Simulation summary

Si(110), with one H on each top Si atom, F atom (bonded to Si of the surface; accepting an H bond from N) of reacted NF3 (split into F2HN (with H from the slab, with no bond to the surface) and F (on Si)), coverage 0.80 per nm² by r2SCAN+rVV10 (remark: other products may be lower) -> adsorbate–surface F–Si bond length 1.64 Å, H···acceptor distance of the hydrogen bond accepted from N 2.02 Å, height above the topmost non-hydrogen atom of the adsorbate-free surface 1.3 Å
hafnon (HfSiO4), F substituting for O complexed with a Hf vacancy, charge state -1, C1 symmetry by HSE06 at r2SCAN's lattice -> F-Si bond distance at the defect site 1.609 Å, O–O bond length at the defect 1.448 Å
a-SiO2 (4.1 F/nm²), surface F atom (bonded to Si, and to Al of the adsorbate; 0.5 Å below the adsorbate-free surface's top heavy atom) beside intact adsorbed AlMe2Cl, θ = 0.69 nm⁻² by r2SCAN+rVV10 (remark: one small patch, and a learned potential made the glass; the surface is metastable, as it has a lower form; at best metastable, as a reacted form is lower) -> bonded F–Si distance 1.60 Å, F–Al bond length to the adsorbate 2.13 Å